Simulation summary

HSE06-D3(BJ)//r²SCAN+rVV10 predicts that the ligand transfer F* + Sn(acac)2 → acac* + SnF(acac), which hands acac to a top Al atom (originally bonded to 5 F) on amorphous AlF3 (1.39 nm² cell) (remark: not checked against measurements; one site of one small amorphous model) has an energy of the most strongly bound state found relative to the separated reactants of -3.10 eV and a ΔE (most strongly bound state found → separated products) of 2.38 eV.